| crystal | system | functional | remark | initial-state contribution to the Mg 2p XPS binding-energy shift from the pristine crystal, averaged over 2 atoms 3.6 Å from the defect centre [eV] | Mg 2p binding energy shift relative to defect-free bulk in the initial-state approximation (single atom 4.2 Å from the defect centre) [eV] |
|---|---|---|---|---|---|
| MgO | B_Mg–Ti_Mg, q = +3 | r2SCAN | such values missed their lab check, which had only other elements | 1.29 | 1.28 |